DFT results

crystal & space group & case & method & remark & result \\
\hline
niobium pyrophosphate (NbP$_2$O$_7$) & Pa$\bar{3}$, no. 205 & Bi$_{Nb}$ center, 1 in 4 & DFT-PBEsol & doubtful & electronic DOS in a window of about ±0.4 eV centered on the Fermi energy 0.252 states/eV per atom \\
InGaSe$_2$ & P6$_3$mc, no. 186 & sheet, 2 layers & LDA+SOC & doubtful & E$_{vac}$ − E$_{CBM}$ 5.1 eV \\
Ru$_3$RhAl$_4$ & Im$\bar{3}$m, no. 229 & neutral Va$_{Ru}$ center, 32-atom cell, from the pure elements & PET-OMAD-S (machine-learned potential) & - & formation enthalpy 1.5 eV \\
In$_2$GaAl$_4$PAs$_6$ & Cm, no. 8 & - & DFT-PBE & - & ρ$_{calc}$ 4.263 g/cm³; average distance from each atom to its closest neighbor 2.478 Å; unit-cell parameter a 13.64 Å; b 4.120 Å; lattice parameter c 12.37 Å; lattice parameter β (conventional cell) 95.88 ° \\
Ti$_2$VMoSi$_8$ & C222, no. 21 & - & PET-OMat-S (machine-learned potential) & - & volume per atom 14 Å³/atom \\
Cd3SSe2 & I-4m2 & (100) surface, 4.3 Å film & DFT-PBEsol & - & E$_{vac}$ − E$_{CBM}$ 3.9 eV \\
TaNb2C3 & I4/mmm & (001) surface, 6.7 Å film & DFT (r2SCAN) & doubtful: it includes the strain energy of another functional's geometry & E$_{surf}$ 1.5 J m⁻² \\
SiGeO$_4$ & Cmmm, no. 65 & Ag$_{Ge}$ center, under -2.25% of biaxial strain in the (001) plane ({001} on the underlying tetragonal axes), 1 in 4 & DFT-PBEsol & - & unit-cell parameter a 5.926 Å; b 5.991 Å; lattice parameter c 2.880 Å; mean dopant–neighbour distance over the 6 closest atoms 1.979 Å; change in cell volume per atom 1.971 % \\